Simulation summary

DD-PBE0 on HSE06 geometries run on argutite (germanium oxide), Ga replacing Ge (Ga_{Ge}), charge 0, spin 1/2, about Cs symmetry, nucleus: O with 3 Ge at 1.87 to 1.93 Å, 2.6 Å from the atom with the most spin, mean of 2 alike finished: ¹⁷O isotropic hyperfine coupling constant = -2.34 MHz, anisotropic ¹⁷O hyperfine coupling constant b (A∥ = a + 2b) = -5.01 MHz, quadrupolar coupling constant χ of oxygen-17 = 7.50 MHz, local spin population from Voronoi analysis = 0.024 electrons
PBEsol on HSE06 geometries run on monoclinic hafnium dioxide (#14), pair made of Y replacing Hf and N replacing O (Y_{Hf}–N_{O}), charge -1, spin 1/2, on the O site with 4 Hf at a mean 2.20 Å, about C1 symmetry, nucleus: O with 3 Hf at 2.13 to 2.19 Å and 1 Y at 2.24 Å, 2.73 Å from the atom with the most spin (remark: this charge is never the stable one) finished: ¹⁷O isotropic hyperfine coupling constant = -5.20 MHz, anisotropic ¹⁷O hyperfine coupling constant b (A∥ = a + 2b) = -4.82 MHz, quadrupolar coupling constant χ of oxygen-17 = 1.40 MHz, local spin population from Voronoi analysis = 0.028 electrons